Simulation summary

| Formula | Symmetry | Case | Theory | Remark | Substitutional energy [eV] |
|---|---|---|---|---|---|
| trigonal Cr4VTe8 | P-3m1, #164 | Se substituting for Te (Se_Te) (3-fold site), 1 in 16 | PET-OMat-S (machine-learned potential) | - | -0.43 |
| trigonal CrTi2MoN4 | P3m1, #156 | W substituting for Cr (W_Cr), 1 in 4 | mBEEF | doubtful: it includes the strain energy of another functional's geometry | -0.59 |
| orthorhombic Sr2AgCu3As4 | C222, #21 | Au substituting for Cu (Au_Cu) (4-fold site), 1 in 9 | PET-OMat-S (machine-learned potential) | - | -0.12 |
| tetragonal Mg3Pt12Bi | P4/mmm, #123 | Zn substituting for Pt (Zn_Pt) (site 3 of 5), 1 in 24 | PET-OMat-S (machine-learned potential) | - | -0.43 |
| tetragonal Zr2VMnGe2 | P-4m2, #115 | Fe substituting for Mn (Fe_Mn), 1 in 4 | r2SCAN+rVV10 | doubtful: it includes the strain energy of another functional's geometry | 0.59 |
| monoclinic YNi4Zn8 | C2/m, #12 | Co substituting for Ni (Co_Ni), 1 in 8 | HSE06 hybrid DFT | - | 1.33 |
| monoclinic Zr2TiGa2 | C2/m, #12 | Sc substituting for Ti (Sc_Ti), 1 in 7 | N12 | doubtful: it includes the strain energy of another functional's geometry | 0.17 |
| CuCNS | P63mc | In substituting for Cu, 1 in 18 | GAM | doubtful: it includes the strain energy of another functional's geometry | 0.45 |
| SrIr2B2 | Fddd | Ga substituting for B, 1 in 12 | HSE06 hybrid DFT | - | 0.92 |
| monoclinic Pd7InSb2As2 | C2/m, #12 | Ga substituting for As (Ga_As), 1 in 8 | HSE06 hybrid DFT | doubtful: it includes the strain energy of another functional's geometry | 0.48 |
| A15 Cr3Rh | Pm-3n, #223 | Cu substituting for Rh (Cu_Rh), 1 in 8 | HSE06 hybrid DFT | - | 0.53 |
| monoclinic CoPtGe2 | P2_1/m, #11 | Ru substituting for Co (Ru_Co), 1 in 8 | vdW-DF2 | doubtful: it includes the strain energy of another functional's geometry | 0.04 |
| hexagonal ZrPdAs | P6_3/mmc, #194 | Hf substituting for Zr (Hf_Zr) (site 1 of 2), 1 in 16 | r2SCAN+D3(BJ)-ATM | - | 0.54 |
| tetragonal TaCoAl5 | P4/mmm, #123 | Ru substituting for Co (Ru_Co), 1 in 4 | DFT-LDA | doubtful: it includes the strain energy of another functional's geometry | -0.02 |
| Hf4AuGaN2 | P-6m2 | Fe substituting for Ga, 1 in 4 | r2SCAN+rVV10 | doubtful | 1.88 |
| monoclinic In2Al3As2Sb3 | Cm, #8 | Si substituting for As (Si_As) (next to 1 Al and 3 In), 1 in 6 | PET-OMat-S+D3(BJ) (machine-learned potential) | - | 1.34 |
| PtTe2 | C2/m | Nb substituting for Pt, 1 in 12 | vdW-DF2 | doubtful: it includes the strain energy of another functional's geometry | 0.44 |
| triclinic LiO8 | P-1, #2 | Ca substituting for Li (Ca_Li), 1 in 4 | HSE06+D3(BJ) | doubtful: a missing or small moment may come from starting with too little spin, or none | -3.06 |
| monoclinic NiPt | C2/m, #12 | Co substituting for Ni (Co_Ni) (next to 4 Ni and 8 Pt), 1 in 16 | HSE06 hybrid DFT | doubtful: it includes the strain energy of another functional's geometry | -1.19 |
| orthorhombic NiSi | Pmmn, #59 | C substituting for Si (C_Si), 1 in 16 | GGA-PBEsol | - | 3.71 |
| trigonal TaSn4S7Se3 | P3m1, #156 | In substituting for Sn (In_Sn) (site 3 of 4), 1 in 12 | rVV10 | - | 0.21 |
| Cu2ZnSnSe4 | I-42m | Te substituting for Cu, 1 in 8 | SevenNet-0 (machine-learned potential) | - | 1.32 |
| karrooite (MgTi2O5) | Cmcm | Co substituting for Ti, 1 in 12 | HSE06 hybrid DFT | doubtful: it includes the strain energy of another functional's geometry | 8.12 |
| Ti2TaSi6 | C222 | V substituting for Ta, 1 in 4 | N12 | - | 0.15 |